First-principles data

CAM-B3LYP predicts that Hg5S4Te (P3m1, #156) has a calculated smallest valence-to-conduction band gap at the same k-point of 1.630 eV.

MEAM (force field) predicts that Mn2Fe (C2/c, #15) has a mean atomic volume of 12.2 Å^3/atom.

hybrid DFT (HSE06) gives Tl3OI (Pm-3m, #221) a mean atomic volume of 30.6 Å^3/atom.

PET-OMat-S (machine-learned potential) gives half-Heusler LiMgP (F-43m, #216) a mean atomic volume of 18.0 Å^3/atom.

SevenNet-l3i5 (machine-learned potential) predicts that GaInBi2 (R3m) (remark: without LO-TO splitting) has a highest-frequency Γ mode without LO–TO splitting of 143 cm^-1.

SevenNet-0 (machine-learned potential) gives NbRu4Al3 (Pmmm) a VRH shear modulus G of 62.46 GPa, a VRH Young's modulus of 170.0 GPa, a Poisson's ratio (Voigt–Reuss–Hill average) of 0.361, an aggregate compressional wave velocity V_P of 5.824 km s⁻¹, a polycrystalline shear wave velocity of 2.715 km s⁻¹ and a Debye temperature Θ_D from the average sound velocity of 376.2 K.

RS-DDH+SOC predicts that LaGaSe2 (Pmn2_1, #31) has a calculated smallest valence-to-conduction band gap at the same k-point of 2.030 eV.

DFT (PBEsol) predicts that InAl2NAs2 (I-4m2, #119) ((001) plane strained biaxially by +2%) has a mean atomic volume of 19.2 Å^3/atom.

PET-OMat-S (machine-learned potential) gives Nb2Pd (I4/mcm) a mean atomic volume of 17.7 Å^3/atom.

BEEF-vdW predicts that Ti2Nb2C3N (Cmmm, #65) has a mean atomic volume of 10.7 Å^3/atom.

hybrid DFT (HSE06) gives TiMoCAs (P-6m2, #187) a density of states within about 0.2 eV of the Fermi energy of 0.301 states/eV per atom.

DFT (PBEsol) predicts that Ta2CoRu5 (I4/mmm) has a mean atomic volume of 13.9 Å^3/atom.

hybrid DFT (HSE06) gives YGaN2 (P-4m2, #115) (+1% axial strain along [100] at fixed cross-section) a calculated smallest valence-to-conduction band gap at the same k-point of 2.832 eV.

DFT (PBEsol) gives Ba3Ga3Ge2SbO14 (P321, #150) a calculated smallest valence-to-conduction band gap at the same k-point of 3.280 eV.

DFT (r2SCAN) predicts that AgBS2 (C2/m) (on the lattice of AgBSe2) has a wavenumber of the lowest-lying optical phonon at the Brillouin zone centre (negative if imaginary) of 59.74 cm^-1.

DFT (PBEsol) predicts that KZrF5 (Immm, #71) has an incompressibility of 28 GPa.